{"compound": "iron diboride (0 1 0)", "space_group": "Pnma", "system": "B termination above Fe", "method": "DFT-r2SCAN", "tensile surface stress averaged over directions [N/m]": -0.9}
{"compound": "Zr3N", "space_group": "Cmme", "system": "(001) surface, ending in 3 Zr over Zr3N2", "method": "DFT-r2SCAN", "tensile surface stress averaged over directions [N/m]": 2.3}
{"compound": "Ba2SiTe2Se2", "space_group": "P21/m", "system": "(10-1) surface, ending in Ba over Te", "method": "r2SCAN+rVV10", "tensile surface stress averaged over directions [N/m]": 0.1}
{"compound": "Mg2Ir5AlB2 (1 1 0)", "space_group": "P4/mbm", "system": "a half-occupied layer of Al termination above MgIr2", "method": "DFT-r2SCAN", "tensile surface stress averaged over directions [N/m]": 1.7}
{"compound": "Y2Co3Ni", "space_group": "R-3m", "system": "(0001) surface, ending in half a plane of Ni over Y", "method": "DFT-r2SCAN", "tensile surface stress averaged over directions [N/m]": 2.9}
{"compound": "ScFeB4", "space_group": "Pbam", "system": "(100) surface, ending in B (out of ScFeB) over B, ScFe (out of ScFeB) and B", "method": "DFT-r2SCAN", "tensile surface stress averaged over directions [N/m]": 1.1}
{"compound": "Hf2MnFe3 (01-12)", "space_group": "R-3m", "system": "a half-occupied layer of MnFe termination above Hf", "method": "DFT-r2SCAN", "tensile surface stress averaged over directions [N/m]": 1.4}
{"compound": "Sr2RuIrO6", "space_group": "R-3", "system": "(11-20) surface, ending in 2 O over O", "method": "DFT-r2SCAN", "tensile surface stress averaged over directions [N/m]": 0.5}
{"compound": "TlSe-type InGaTe2 (1 1 0)", "system": "a half-occupied layer of In termination above Te", "method": "r2SCAN+rVV10", "tensile surface stress averaged over directions [N/m]": 0.2}
{"compound": "K3DyAs2S8 (1 1 -1)", "space_group": "C2/c", "system": "a half-occupied layer of K termination above a half-occupied layer of K, a half-occupied layer of K and S", "method": "r2SCAN+rVV10", "remark": "4f levels left out", "tensile surface stress averaged over directions [N/m]": 0.1}
{"compound": "TiMoCu (1 0 1)", "space_group": "P4/nmm", "system": "MoCu termination above Ti", "method": "DFT-r2SCAN", "tensile surface stress averaged over directions [N/m]": 2.4}
{"compound": "Ti3MoN4 (1 1 0)", "space_group": "Pm-3m", "system": "a half-occupied layer of Ti2N2 termination above TiMoN2", "method": "DFT-r2SCAN", "tensile surface stress averaged over directions [N/m]": 4.3}